Simulation summary

We ran DFT-PBEsol on SnY2Te4(001) surface (C2/m) (20.3-Å-thick slab) and found that its ionization potential is 4.95 eV.
When Al5PtCo4 (P4/mmm) is calculated with DFT (r2SCAN), the bulk modulus is 200 GPa.
We ran DFT (r2SCAN) on a neutral missing Ga atom (V_Ga) in ordered In0.5Ga0.5P0.25As0.75 (C2) (32-atom cell, chemical potentials of the pure elements) (remark: doubtful) and found that its E_form is 3.93 eV.
When HfCu2Se2Te (P-1) is calculated with DFT-PBEsol, the calculated highest occupied to lowest unoccupied eigenvalue gap is 0.072 eV.
When TlLaSeTe(11-20) surface (R3m) (8.9-Å-thick slab) is calculated with PET-MAD-S 1.6 (machine-learned potential), the E_surf is 0.53 J/m2.
When Mo2TaTi (P4mm) is calculated with DFT (r2SCAN), the calculated E_gap is 0.00 eV.
When AuMn2C(11-20) surface (R-3m) (4.3-Å-thick slab) is calculated with hybrid DFT (HSE06), the net magnetic moment μ is 1.76 μB per atom.
We ran DFT (r2SCAN) on SnNiSc(100) surface (Pnma) (9.9-Å-thick slab) and found that its E_vac − EF is 4.42 eV.
We ran DFT-PBEsol on AgCo3 (P-6m2) and found that its c12 is 190.4 GPa, its c13 is 106.7 GPa, its c33 is 311.4 GPa, its c44 is 54.34 GPa, its largest local magnetic moment (spin contribution) is 1.655 Bohr magnetons and its Poisson's ratio (Hill) is 0.348.
When PtTa (P4/mmm) is calculated with EAM (force field) (remark: doubtful: it relaxed to a cell whose proportions differ from the given one's by over 8%), the average volume per atom is 16.6 A^3/atom.
We ran HSE03 on Pb substituting for Hf in HfTa2NbC4 (R3m) (1 in 4) and found that its electronic DOS in a window of about ±0.4 eV centered on the Fermi energy is 0.277 states/eV per atom.
We ran DFT-PBEsol on V3P (Pm-3n) (remark: doubtful: the average over energy may be far from the value at the Fermi level itself, and can even change the other way) and found that its electronic DOS in a window of about ±0.4 eV centered on the Fermi energy is 0.787 states/eV per atom.
We ran DFT (r2SCAN) on the (001) surface of TiTa6W5 (Immm) (6.8 Å film) and found that its E_vac − EF is 4.90 eV.
When a freestanding sheet of ThSe2Cl2 (C2/m) (2 ML) is calculated with rVV10 (remark: doubtful), the directional harmonic mean hole mass ⟨1/mh*⟩⁻¹ is 3.008 m_e.
We ran AFQMC on antifluorite Mg2C and found that its average volume per atom is 13.4 A^3/atom.
We ran hybrid DFT (HSE06) on Al5Rh6Hf(010) surface (Cmmm) (12.6-Å-thick slab) and found that its calculated E_gap is 0.00 eV.
When a thin film exposing the (100) face of Al2Ba3GeSi (slab thickness of about 11 Å, surface indexed in the ordered cell) is calculated with vdW-DF2, the E_vac − EF is 2.52 eV.
When IrRb4O4 (C2/m) is calculated with DFT (r2SCAN), the cell parameter a is 9.690 Å, the cell parameter along the b axis is 6.520 Å and the c-axis lattice parameter is 6.382 Å.
When SnMoTi (I4/mmm) is calculated with DFT (r2SCAN), the average volume per atom is 19.0 A^3/atom.
When a Ca-for-Sn substitution (Ca_Sn) in SnTi2 (P63/mmc) (1-in-12 replacement) is calculated with DFT (r2SCAN) (remark: doubtful: the average over energy may be far from the value at the Fermi level itself, and can even change the other way), the electronic DOS in a window of about ±0.4 eV centered on the Fermi energy is 0.874 states/eV per atom.
When neutral interstitial N (N_i) in ordered Hf0.5Ti2.5NbN4 (I4/mmm) (32 atoms per supercell) is calculated with r2SCAN+SOC, the electronic DOS in a window of about ±0.4 eV centered on the Fermi energy is 0.394 states/eV per atom.
We ran HISS on a thin film exposing the (010) face of Mg2BN2Br (approximately 10 Å thick, with Ga on the outermost B sites) and found that its calculated smallest direct gap is 3.560 eV.
We ran DFT (LDA) on ZrCoNiSn (F-43m) and found that its electronic DOS in a window of about ±0.2 eV centered on the Fermi energy is 0.964 states/eV per atom and its mean carrier speed at the Fermi energy is 2.371 10⁵ m/s.
We ran DFT (r2SCAN) on a Si-for-Al substitution (Si_Al) in Al2RhZr6 (P-62m) (1-in-6 replacement) and found that its cell parameter a is 7.964 Å, its c-axis lattice parameter is 3.369 Å, its average of the 11 shortest interatomic distances from the doping site is 3.010 Å and its atomic volume change ΔΩ/Ω0 is -0.683 %.
We ran DFT (r2SCAN) on a neutral missing Sn atom (V_Sn) (site 2 of 2) in ordered Cd1.5Zn0.5SnO4 (Pm) (28-atom cell, chemical potentials of the pure elements) and found that its E_form is 11.34 eV.
We ran hybrid DFT (HSE06) on ordered Mg0.5Hg0.5S(010) surface (Cm) (7.6-Å-thick slab) (remark: doubtful: it includes the strain energy of another functional's geometry) and found that its E_surf is 0.30 J/m2.
When a freestanding sheet of LaOAt (P4/nmm) (2 ML) is calculated with HSE06+D3, the cleaving energy is 0.20 J/m2.
We ran DFT (LDA) on AgLi2NaI4(100) surface (I-42m) (9.9-Å-thick slab) and found that its ionization potential is 5.84 eV.
When ZnHf2N(11-20) surface (R-3m) (9.6-Å-thick slab) is calculated with DFT (r2SCAN), the E_vac − EF is 3.40 eV.
When Ir substituting for Si in TaSi2 (P3212) (1 in 18) is calculated with DFT-PBEsol, the electronic DOS in a window of about ±0.4 eV centered on the Fermi energy is 0.353 states/eV per atom.
When In2ScN3 (Immm) is calculated with hybrid DFT (HSE06), the calculated max. energy gap near EF is 1.913 eV and the calculated highest occupied to lowest unoccupied eigenvalue gap is 1.913 eV.
When Cd3Mg3Se4Te2 (P3m1) is calculated with optB86b-vdW, the calculated max. energy gap near EF is 0.507 eV and the calculated highest occupied to lowest unoccupied eigenvalue gap is 0.507 eV.